## H_i in amorphous InGaZnO4 with a low mass density of 4.75 g/cm³, site-averaged
HSE06 + transition-state theory with r²SCAN prefactors results
remark: a learned potential made the glass; not checked against measurements; in r2SCAN it would probably ionise first at some sites; a larger cell would probably lower r2SCAN's barrier at some sites
log10 rate constant (s⁻¹) at 100 °C for transfer of H from metal to oxygen forming OH, lowest-barrier path, charge state -1: -1.8
log10 rate constant (s⁻¹) at 250 °C for transfer of H from metal to oxygen forming OH, lowest-barrier path, charge state -1: 2.5
log10 rate constant (s⁻¹) at 400 °C for transfer of H from metal to oxygen forming OH, lowest-barrier path, charge state -1: 4.9

## interstitial H in amorphous In-Zn oxide (In:Zn = 1:3), mean over sites
DD-PBE0 + transition-state theory with r²SCAN prefactors results
remark: a learned potential made the glass; not checked against measurements; only 7 of 28 sites gave a value; in r2SCAN it would probably ionise first at some sites; a larger cell would probably lower r2SCAN's barrier at most sites
log10 rate constant (s⁻¹) at 100 °C for transfer of H from metal to oxygen forming OH, lowest-barrier path, charge state -1: 0.2
log10 rate constant (s⁻¹) at 250 °C for transfer of H from metal to oxygen forming OH, lowest-barrier path, charge state -1: 3.9
log10 rate constant (s⁻¹) at 400 °C for transfer of H from metal to oxygen forming OH, lowest-barrier path, charge state -1: 6.0

## hydrogen interstitial (H_i) in a-In-Ga-Zn-O with In:Ga:Zn = 1:1:4, site-averaged
r²SCAN + transition-state theory results
remark: a learned potential made the glass; not checked against measurements; in r2SCAN it would probably ionise first at some sites
log10 of the jump rate in Hz at 100 °C, lowest-barrier H hop between metal neighbours, charge state -1: 3.8
log10 of the jump rate in Hz at 250 °C, lowest-barrier H hop between metal neighbours, charge state -1: 6.4
log10 of the jump rate in Hz at 400 °C, lowest-barrier H hop between metal neighbours, charge state -1: 7.9

## an O vacancy holding two H in amorphous In-Zn oxide (In:Zn = 5:1), mean over sites
HSE06 (relaxed in HSE06) + transition-state theory with r²SCAN prefactors results
remark: a learned potential made the glass; not checked against measurements
log10 of the jump rate in Hz at 100 °C, lowest-barrier H hop between metal neighbours, charge state 0: 3.6
log10 of the jump rate in Hz at 250 °C, lowest-barrier H hop between metal neighbours, charge state 0: 6.3
log10 of the jump rate in Hz at 400 °C, lowest-barrier H hop between metal neighbours, charge state 0: 7.9

## H_i in a-In-Ga-O (In:Ga = 1:5), site-averaged
HSE06 (relaxed in HSE06) + transition-state theory with r²SCAN prefactors results
remark: a learned potential made the glass; not checked against measurements; in r2SCAN it would probably ionise first at some sites
log10 of the jump rate in Hz at 100 °C, lowest-barrier H hop between metal neighbours, charge state -1: 2.4
log10 of the jump rate in Hz at 250 °C, lowest-barrier H hop between metal neighbours, charge state -1: 5.5
log10 of the jump rate in Hz at 400 °C, lowest-barrier H hop between metal neighbours, charge state -1: 7.2

## hydrogen-occupied oxygen vacancy (one H) in a-In-Ga-Zn-O, metal atomic ratio In:Ga:Zn = 3:2:1, site-averaged
HSE06 (relaxed in HSE06) + transition-state theory with r²SCAN prefactors results
remark: a learned potential made the glass; not checked against measurements; in r2SCAN it would probably ionise first at some sites
log10 of the jump rate in Hz at 100 °C, lowest-barrier H hop between metal neighbours, charge state +1: -8.2
log10 of the jump rate in Hz at 250 °C, lowest-barrier H hop between metal neighbours, charge state +1: -2.1
log10 of the jump rate in Hz at 400 °C, lowest-barrier H hop between metal neighbours, charge state +1: 1.0

## hydrogen-occupied oxygen vacancy (one H) in a-In-Ga-Zn-O, metal atomic ratio In:Ga:Zn = 2:1:3, site-averaged
r²SCAN + transition-state theory results
remark: a learned potential made the glass; not checked against measurements; in r2SCAN it would probably ionise first at some sites
log10 rate constant (s⁻¹) at 100 °C for transfer of H from metal to oxygen forming OH, lowest-barrier path, charge state +1: -2.3
log10 rate constant (s⁻¹) at 250 °C for transfer of H from metal to oxygen forming OH, lowest-barrier path, charge state +1: 2.1
log10 rate constant (s⁻¹) at 400 °C for transfer of H from metal to oxygen forming OH, lowest-barrier path, charge state +1: 4.5

## interstitial H2 in amorphous Ga-Zn-O (Ga:Zn = 1:1), averaged over sites bordering voids
HISS + transition-state theory with r²SCAN prefactors results
remark: a learned potential made the glass; not checked against measurements
log10 rate of the lowest-barrier H2 diffusion hop, in s⁻¹, charge state 0, T = 100 °C: 1.4
log10 rate of the lowest-barrier H2 diffusion hop, in s⁻¹, charge state 0, T = 250 °C: 4.4
log10 rate of the lowest-barrier H2 diffusion hop, in s⁻¹, charge state 0, T = 400 °C: 6.1